Relaxed structures from a DFT study of S on C's site next to S on C's site in C (Fd-3m)

They can include metastable forms, forms that only their symmetry keeps from distorting, and reference structures, such as a clean host or a free molecule. Many lattices were held, and may come from another functional. Learned potentials proposed many of the starting structures, and made any amorphous part.

A supercell with the defect (94 C and 2 S atoms, charge -2), relaxed in r2SCAN:
96
Lattice="-7.1196 3.5598 3.5598 -7.1196 -5.3397 1.7799 0 1.7799 8.8994" pbc="T T T"
C -3.999 -2.22 1.337
C -2.24 -0.509 1.404
C -4.886 -3.082 2.235
C -4.863 0.436 2.225
C -6.601 -4.819 2.301
C -3.122 -1.34 2.251
C -1.313 0.435 2.265
C -5.784 -2.181 3.13
C -7.539 -0.446 3.119
C -4.003 -0.446 3.127
C -5.765 1.304 3.11
C -2.21 1.333 3.133
C -7.493 -3.963 3.195
C -10.213 -3.124 4.006
C -8.447 -1.332 4.008
C -4.917 -1.304 4.036
C -6.688 0.45 4.03
C -3.12 0.443 4.007
C -4.912 2.217 3.986
C -6.65 -3.083 4.055
C -8.5 2.137 4.088
C -11.126 -2.235 4.875
C -7.563 -2.213 4.919
C -4.041 -2.171 4.895
C -9.347 -0.445 4.884
C -5.81 -0.437 4.918
C -2.223 -0.447 4.896
C -7.565 1.322 4.922
C -4.039 1.329 4.868
C -5.791 3.116 4.89
C -10.272 -1.329 5.747
C -3.177 2.205 5.731
C -8.458 -3.099 5.801
C -6.704 -1.338 5.825
C -3.121 -1.328 5.792
C -8.464 0.447 5.792
C -4.914 0.442 5.79
C -1.347 0.447 5.784
C -6.681 2.224 5.798
C -9.408 -2.198 6.623
C -11.154 -0.409 6.647
C -2.282 1.332 6.619
C -7.559 -4.016 6.69
C -5.793 -2.237 6.695
C -7.599 -0.452 6.699
C -4.013 -0.451 6.679
C -5.786 1.328 6.685
C -9.361 1.364 6.658
C -7.552 3.112 6.696
C -12.047 -1.325 7.542
C -8.673 -1.187 7.468
C -10.329 0.566 7.491
C -6.611 -3.214 7.578
C -4.897 -1.348 7.566
C -6.689 0.426 7.58
C -3.121 0.447 7.554
C -8.458 2.223 7.567
C -4.889 2.23 7.561
C -6.666 4.001 7.579
C -9.517 -0.243 8.292
S -0.596 1.496 8.29
C -11.176 -2.197 8.395
C -5.775 -0.462 8.466
C -12.898 -0.43 8.474
C -7.566 1.318 8.457
C -3.989 1.323 8.458
C -5.763 3.096 8.456
C -7.222 -2.561 8.706
S -8.793 -2.066 9.019
C -10.336 -1.176 9.136
C -6.594 -1.395 9.348
C -4.896 0.442 9.346
C -8.525 0.45 9.279
C -6.671 2.198 9.342
C -12.021 0.462 9.359
C -3.084 2.128 9.404
C -7.859 -0.756 9.935
C -11.092 -0.45 10.204
C -9.335 1.327 10.232
C -7.549 3.085 10.219
C -3.948 3.083 10.234
C -5.721 -2.187 10.285
C -5.777 1.325 10.257
C -9.066 -2.556 10.578
C -11.933 -1.387 11.099
C -10.212 0.426 11.115
C -8.443 2.211 11.127
C -6.581 3.905 11.066
C -8.435 -1.39 11.215
C -6.623 0.508 11.183
C -12.809 -0.535 11.974
C -9.318 -0.456 12.025
C -11.115 1.314 12.008
C -9.35 3.09 12.017
C -11.99 0.418 12.899
C -10.243 2.212 12.895

A supercell with the defect (94 C and 2 S atoms, charge -2), relaxed in HSE06:
96
Lattice="-7.1196 3.5598 3.5598 -7.1196 -5.3397 1.7799 0 1.7799 8.8994" pbc="T T T"
C -4 -2.219 1.337
C -2.24 -0.508 1.404
C -4.888 -3.08 2.236
C -4.861 0.438 2.226
C -6.602 -4.819 2.299
C -3.122 -1.341 2.252
C -1.313 0.437 2.262
C -5.782 -2.18 3.132
C -7.538 -0.443 3.122
C -4.003 -0.446 3.128
C -5.764 1.304 3.111
C -2.209 1.334 3.132
C -7.493 -3.963 3.193
C -10.212 -3.122 4.006
C -8.446 -1.33 4.008
C -4.916 -1.303 4.037
C -3.119 0.443 4.007
C -6.687 0.451 4.031
C -4.911 2.218 3.986
C -6.649 -3.082 4.054
C -8.499 2.137 4.089
C -11.126 -2.234 4.875
C -7.563 -2.213 4.918
C -4.04 -2.171 4.896
C -9.347 -0.445 4.885
C -5.809 -0.437 4.919
C -2.222 -0.446 4.897
C -7.564 1.322 4.924
C -4.039 1.329 4.868
C -5.791 3.115 4.89
C -10.272 -1.327 5.746
C -3.177 2.208 5.729
C -8.457 -3.099 5.801
C -6.702 -1.338 5.824
C -3.119 -1.328 5.793
C -8.464 0.447 5.793
C -4.912 0.443 5.79
C -1.346 0.449 5.785
C -6.68 2.225 5.798
C -9.409 -2.198 6.623
C -11.155 -0.409 6.647
C -2.282 1.339 6.619
C -7.559 -4.016 6.689
C -5.792 -2.238 6.695
C -7.598 -0.451 6.699
C -4.012 -0.45 6.68
C -5.786 1.329 6.685
C -9.361 1.364 6.658
C -7.552 3.112 6.696
C -12.047 -1.324 7.541
C -8.675 -1.187 7.47
C -10.33 0.567 7.49
C -6.608 -3.217 7.576
C -4.897 -1.347 7.568
C -6.688 0.427 7.58
C -3.12 0.449 7.555
C -8.457 2.223 7.568
C -4.888 2.23 7.561
C -6.666 4.001 7.579
C -9.518 -0.244 8.291
S -0.596 1.495 8.29
C -11.176 -2.197 8.393
C -5.777 -0.461 8.467
C -12.897 -0.431 8.473
C -7.566 1.317 8.457
C -3.991 1.323 8.458
C -5.764 3.097 8.456
C -7.22 -2.567 8.709
S -8.793 -2.071 9.019
C -10.335 -1.177 9.133
C -6.598 -1.395 9.347
C -8.527 0.447 9.276
C -4.897 0.442 9.347
C -6.67 2.198 9.343
C -12.02 0.462 9.358
C -3.086 2.126 9.405
C -7.879 -0.776 9.915
C -11.092 -0.45 10.204
C -9.334 1.327 10.232
C -7.55 3.086 10.22
C -3.948 3.084 10.234
C -5.724 -2.187 10.284
C -5.775 1.328 10.258
C -9.064 -2.562 10.58
C -11.932 -1.387 11.099
C -10.212 0.427 11.116
C -8.442 2.211 11.128
C -6.58 3.906 11.066
C -8.436 -1.39 11.211
C -6.619 0.513 11.188
C -12.809 -0.534 11.975
C -9.318 -0.455 12.024
C -11.116 1.315 12.008
C -9.35 3.092 12.017
C -11.992 0.42 12.899
C -10.243 2.213 12.896

A supercell with the defect (94 C and 2 S atoms, charge -2), relaxed in PBEsol:
96
Lattice="-7.1196 3.5598 3.5598 -7.1196 -5.3397 1.7799 0 1.7799 8.8994" pbc="T T T"
C -3.999 -2.219 1.337
C -2.239 -0.508 1.404
C -4.886 -3.082 2.236
C -4.864 0.435 2.226
C -6.6 -4.82 2.301
C -3.124 -1.341 2.252
C -1.313 0.435 2.263
C -5.785 -2.185 3.129
C -7.543 -0.446 3.119
C -4.004 -0.447 3.128
C -5.765 1.302 3.111
C -2.209 1.332 3.133
C -7.494 -3.966 3.196
C -10.214 -3.124 4.007
C -8.448 -1.331 4.01
C -4.919 -1.303 4.034
C -6.688 0.449 4.028
C -3.12 0.442 4.008
C -4.911 2.216 3.987
C -6.649 -3.083 4.056
C -8.502 2.135 4.089
C -11.127 -2.236 4.876
C -7.563 -2.213 4.919
C -4.042 -2.171 4.896
C -9.348 -0.445 4.885
C -5.81 -0.438 4.918
C -2.222 -0.448 4.895
C -7.564 1.322 4.921
C -4.037 1.328 4.87
C -5.79 3.113 4.891
C -10.272 -1.328 5.748
C -3.172 2.206 5.735
C -8.457 -3.1 5.801
C -6.703 -1.337 5.824
C -3.121 -1.328 5.792
C -8.464 0.449 5.791
C -4.912 0.442 5.79
C -1.346 0.445 5.785
C -6.679 2.224 5.797
C -9.405 -2.198 6.624
C -11.153 -0.411 6.648
C -2.279 1.328 6.621
C -7.559 -4.017 6.689
C -5.793 -2.236 6.694
C -4.013 -0.451 6.679
C -7.596 -0.449 6.697
C -5.785 1.329 6.685
C -9.359 1.364 6.658
C -7.551 3.111 6.696
C -12.045 -1.325 7.542
C -8.668 -1.182 7.463
C -10.33 0.567 7.49
C -6.609 -3.215 7.574
C -4.898 -1.347 7.566
C -6.687 0.428 7.579
C -3.12 0.445 7.555
C -8.457 2.222 7.566
C -4.887 2.229 7.561
C -6.665 4 7.579
C -9.513 -0.242 8.296
S -0.6 1.498 8.286
C -11.174 -2.197 8.398
C -5.774 -0.46 8.464
C -12.896 -0.431 8.475
C -7.566 1.319 8.456
C -3.989 1.323 8.458
C -5.763 3.097 8.456
C -7.219 -2.56 8.703
S -8.796 -2.066 9.018
C -10.341 -1.171 9.14
C -6.592 -1.391 9.349
C -4.895 0.442 9.345
C -8.523 0.452 9.281
C -6.67 2.198 9.34
C -12.022 0.463 9.359
C -3.088 2.127 9.406
C -7.843 -0.739 9.951
C -11.094 -0.448 10.207
C -9.336 1.328 10.232
C -7.55 3.085 10.219
C -3.95 3.083 10.234
C -5.721 -2.191 10.283
C -5.777 1.324 10.254
C -9.068 -2.555 10.582
C -11.933 -1.387 11.099
C -10.214 0.428 11.117
C -8.444 2.211 11.127
C -6.58 3.903 11.063
C -8.434 -1.386 11.217
C -6.626 0.505 11.18
C -12.809 -0.534 11.975
C -9.32 -0.455 12.027
C -11.117 1.314 12.008
C -9.351 3.09 12.017
C -11.993 0.418 12.899
C -10.244 2.212 12.896

A supercell with the defect (94 C and 2 S atoms, charge -2), relaxed in RPBE:
96
Lattice="-7.1196 3.5598 3.5598 -7.1196 -5.3397 1.7799 0 1.7799 8.8994" pbc="T T T"
C -3.999 -2.219 1.336
C -2.239 -0.507 1.404
C -4.886 -3.082 2.236
C -4.865 0.435 2.225
C -6.601 -4.821 2.3
C -3.124 -1.341 2.251
C -1.313 0.435 2.263
C -5.786 -2.185 3.129
C -7.543 -0.447 3.118
C -4.004 -0.447 3.127
C -5.766 1.303 3.111
C -2.21 1.332 3.133
C -7.494 -3.966 3.196
C -10.214 -3.125 4.007
C -8.448 -1.332 4.009
C -4.92 -1.303 4.034
C -6.688 0.449 4.027
C -3.12 0.442 4.008
C -4.912 2.216 3.987
C -6.65 -3.083 4.056
C -8.502 2.136 4.088
C -11.127 -2.236 4.876
C -7.563 -2.213 4.919
C -4.042 -2.171 4.895
C -9.348 -0.445 4.885
C -5.81 -0.438 4.918
C -2.223 -0.447 4.896
C -7.564 1.322 4.92
C -4.038 1.328 4.87
C -5.79 3.113 4.89
C -10.272 -1.329 5.748
C -3.172 2.206 5.735
C -8.458 -3.1 5.801
C -6.703 -1.337 5.824
C -3.121 -1.328 5.792
C -8.464 0.448 5.791
C -4.913 0.442 5.79
C -1.346 0.446 5.785
C -6.68 2.224 5.797
C -9.405 -2.199 6.623
C -11.153 -0.411 6.648
C -2.277 1.33 6.623
C -7.559 -4.016 6.689
C -5.793 -2.236 6.693
C -7.596 -0.45 6.697
C -4.013 -0.451 6.679
C -5.785 1.329 6.685
C -9.36 1.364 6.658
C -7.552 3.111 6.695
C -12.046 -1.326 7.542
C -8.667 -1.184 7.464
C -10.329 0.567 7.491
C -6.609 -3.214 7.574
C -4.897 -1.347 7.566
C -6.687 0.427 7.579
C -3.119 0.446 7.554
C -8.457 2.223 7.567
C -4.888 2.229 7.561
C -6.666 4 7.579
C -9.513 -0.243 8.297
S -0.601 1.499 8.285
C -11.175 -2.198 8.397
C -5.774 -0.46 8.464
C -12.897 -0.431 8.475
C -7.566 1.319 8.456
C -3.99 1.323 8.457
C -5.763 3.097 8.456
C -7.219 -2.56 8.705
S -8.796 -2.066 9.018
C -10.341 -1.174 9.14
C -6.591 -1.39 9.349
C -4.895 0.442 9.345
C -8.522 0.452 9.281
C -6.671 2.198 9.34
C -12.021 0.463 9.359
C -3.089 2.128 9.405
C -7.841 -0.737 9.953
C -11.094 -0.449 10.207
C -9.336 1.329 10.232
C -7.55 3.085 10.218
C -3.951 3.083 10.234
C -5.72 -2.191 10.283
C -5.778 1.324 10.254
C -9.067 -2.555 10.582
C -11.933 -1.387 11.099
C -10.214 0.427 11.117
C -8.444 2.211 11.126
C -6.581 3.904 11.064
C -8.434 -1.386 11.218
C -6.63 0.502 11.176
C -12.81 -0.534 11.975
C -9.32 -0.455 12.027
C -11.117 1.314 12.008
C -9.351 3.091 12.017
C -11.993 0.418 12.899
C -10.244 2.212 12.896
